{"formula": "TiTa₂Sr₃O₉", "sg": "P-3m1", "xc": "GGA-PBEsol", "D(E) averaged from about 0.4 eV below to about 0.4 eV above E_F [states/eV per atom]": 0.221}
{"formula": "Ag2TcI6", "sg": "R-3", "xc": "SG4", "D(E) averaged from about 0.4 eV below to about 0.4 eV above E_F [states/eV per atom]": 0.848}